{"formula": "EuScSb", "sg": "#139", "xc": "r²SCAN+rVV10", "formation energy [eV per atom]": -1.04}